DFT results

With HSEsol, we obtain for F on O's site next to Mg on Al's site in rhombohedral LaAlO3 (R-3c) (in its lowest form at each charge) (remark: rough, as the host's stress is far from linear; the supercell may bias an open shell's anisotropy; not checked against measurements) a lowest principal value of the elastic dipole (positive if it expands the crystal) (charge +2, Fermi level at the valence band top) of 4.9 eV, a middle principal value of the elastic dipole (positive if it expands the crystal) (charge +2, Fermi level at the valence band top) of 10.8 eV and a highest principal value of the elastic dipole (positive if it expands the crystal) (charge +2, Fermi level at the valence band top) of 17.8 eV.
With HSE06, we obtain for an oxygen-for-carbon substitution complexed with a gallium-for-silicon substitution in 4H-SiC (P6_3mc) (ground-state configuration in each charge state) (remark: not checked against measurements) a lowest principal value of the elastic dipole (positive if it expands the crystal) (charge 0) of 3.4 eV, a middle principal value of the elastic dipole (positive if it expands the crystal) (charge 0) of 4.3 eV and a highest principal value of the elastic dipole (positive if it expands the crystal) (charge 0) of 14.0 eV.